Simulation summary

Compound & System & Functional & Remark & Result \\
\hline
4H-SiC (P63mc) with B on 0.781% of the Si sites (3.8×10²⁰ cm⁻³) & periodic array of neutral dopants, site beside 4 C (hexagonal), at the undoped r2SCAN lattice, site symmetry 3m, no spin-orbit coupling & DFT-r2SCAN & not checked against measurements; another form is close in energy, and other methods may prefer it & zone-folding-corrected Fermi velocity ratio v$_{F}$(doped)/v$_{F}$(undoped band) 1.02; unfolded-band spectral weight at k$_{F}$ 73 %; B character of the band at the Fermi surface 1.3 %; band weight on replaced host atom (undoped, at FS) 0.2 % \\
Ga-doped 4H-SiC (P6₃mc, 0.781% of Si sites substituted, 3.8×10²⁰ cm⁻³) & periodic array of neutral dopants, site beside 4 C (hexagonal), at the undoped r2SCAN lattice, site symmetry 3m, no spin-orbit coupling & DFT-r2SCAN & not checked against measurements; another form is close in energy, and other methods may prefer it; the mass is rough, as the band is strongly mixed & zone-folding-corrected Fermi velocity ratio v$_{F}$(doped)/v$_{F}$(undoped band) 0.97 \\